Computed values

bismuth platinum gold telluride (Bi2Pt2AuTe4) (space group P-3m1), element: Te
functional: r²SCAN, initial state alone
mean initial-state estimate of the Te 3d5/2 binding energy: 572.94 eV
range of the initial-state estimates of Te 3d5/2 over the sites: 0.05 eV